Calculated properties

When YIr3C [Pm-3m, #221] is calculated with GGA-PBEsol, the volume is 14 Å³ per atom. When Na2PtS2 [Cmc2_1, #36] is calculated with HSE06 hybrid DFT, the computed band gap is 2.2 eV. When LiCuTa2O6 [R3, #146] is calculated with HSE06 hybrid DFT, the electronic permittivity is 5.01, the lowest optical vibration at Γ is 79 cm⁻¹ and the highest vibration at Γ, with the longitudinal shift is 916 cm⁻¹. When NBrCl2 [Pmm2, #25] is calculated with r²SCAN+D4, the net moment is 0.0 μB per atom. When KCd(CO3)F [P-6m2, #187] is calculated with r2SCAN meta-GGA, the electronic permittivity by r2SCAN is 2.63. When NaAg2YCl6 [R-3, #148] (temperature: 300) is calculated with PET-OMAD, anharmonic (SCPH), static frequency at 300 K (on a structure that the potential relaxed and DFT didn't), the static frequency of the lowest optical mode at Γ at 300 K by SCPH in a learned potential is 27 cm⁻¹. When NaY2AgS4 [P2/m, #10] is calculated with r2SCAN meta-GGA, the net moment is 0.0 μB per atom. We ran r²SCAN+rVV10 on KSnCl3 [R-3] and found that its density is 2.72 g/cm³, its energy above competing phases is 26 meV/atom and its cohesive energy is 3.31 eV/atom.